We ran WC on an atomically thin sheet of germanium monosulfide and found that its hole conductivity effective mass (directional harmonic mean) is 0.191 m_e.
We ran HSE03 on an atomically thin sheet of WMoTe4 and found that its VBM depth below vacuum is 5.02 eV.
When B8 barium oxide (+1% biaxial strain in the (0001) plane) is calculated with PBE+SOC, the energy relative to the unstrained structure is 2.120 meV atom⁻¹ and the mean in-plane normal stress in the tension-positive convention is 1.595 GPa.
We ran GGA-PBEsol on Ge2ZrO6 in Immm and found that its computed Eg (direct) is 0.915 eV.